Computed values

crystal	symmetry	method	ΔEf [eV per atom]
Sr3Bi2Co2O9	C2	r²SCAN+U	-1.96